Computed values

r2SCAN with HSE06 band edges gives a crystalline W3ZrC4 gate electrode on amorphous ZrO2, interfacial oxygen 7 nm⁻² (remark: a learned potential made the glass; doubtful) a ΦBp of 3.842 eV.